DFT results

compound & case & theory & remark & result \\
\hline
Mg2Y on GaN(000-1) & - & r²SCAN with HSE06 band edges & this method failed its lab check & n-type Schottky barrier 3.07 eV; p-type Schottky barrier 0.08 eV \\
YSn3 on InAs(110) & - & r²SCAN with HSE06 band edges & this method failed its lab check & n-type Schottky barrier -0.56 eV; p-type Schottky barrier 0.81 eV \\
β-gallia-type Al2O3(100)/CuZn(110) interface & - & r²SCAN+rVV10 with HSE06 band edges & - & n-type Schottky barrier 3.00 eV \\
LaAlO3(11−20)/W(110) interface & - & r²SCAN+rVV10 with HSE06 band edges & - & n-type Schottky barrier 1.46 eV \\
S substituting for Si at the C54-TiSi2(111)/Si(001) interface & 1.12×10¹⁴ atoms/cm² & hybrid DFT (HSE06) & a lone dopant may differ; an idealized interface; the same calculation in r2SCAN failed its lab check & Schottky barrier height for electrons 0.49 eV; ΦBp 0.66 eV \\
Gd3Si5 on Si(001), with P segregated at the interface & - & r²SCAN with HSE06 band edges & this method failed its lab check; 4f levels left out & n-type Schottky barrier 0.36 eV; p-type Schottky barrier 0.76 eV \\
α-FeSi2 on AlN(10-10) & - & r²SCAN with HSE06 band edges & this method failed its lab check & n-type Schottky barrier 2.21 eV; p-type Schottky barrier 3.40 eV \\
Zr5Ge3 on ZnO(0001) & - & r²SCAN with HSE06 band edges & this method failed its lab check & n-type Schottky barrier -1.32 eV; p-type Schottky barrier 3.82 eV \\